We ran PBEsol0 on HgZnSTe in P4̄m2, tetragonal and found that its computed largest eigenvalue gap in the neighborhood of the Fermi level is 1.288 eV and its computed occupied-unoccupied gap is 1.288 eV. We ran r2SCAN meta-GGA on a (100)-oriented orthorhombic CaVO₃ surface (5.3 Å thick layer) and found that its average distance from each atom to its closest neighbor is 1.908 Å, its separation of the film's two opposite outermost atomic planes is 4.495 Å and its smallest interatomic separation is 1.740 Å. We ran DFT-LDA on a neutral missing iron atom in MgFePO₅ in P1, triclinic (relative to the pure elements, supercell of 32 atoms) (remark: doubtful: it includes the strain energy of another functional's geometry) and found that its formation energy E_f is 4.0 eV. We ran DFT-LDA on a (112̄0)-oriented NiCu₃Al₃ surface in R3m, rhombohedral (5.4 Å thick layer) and found that its vacuum work function is 4.3 eV.